HI adsorbed on Al/Sc-terminated Al3Sc(111) precovered with 6.0 I per nm², 1.16 nm² cell by RPBE//rev-vdW-DF2 (remark: the same calculation in rev-vdW-DF2 missed its lab check on clean surfaces; it binds differently on the clean surface) -> change in adsorption energy relative to the clean surface (positive = weaker binding) 0.14 eV
SiCl adsorbed on Si-terminated Mo3Si(110) precovered with 8.9 C per nm², 1.35 nm² cell by RPBE//rev-vdW-DF2 (remark: the same calculation in rev-vdW-DF2 missed its lab check on clean surfaces; the surface itself rearranges; the layer rearranges into a higher form than its reference, and a lower one may exist; may include a further rebuilding of the surface; the clean surface was searched harder than the layer) -> change in adsorption energy relative to the clean surface (positive = weaker binding) 0.71 eV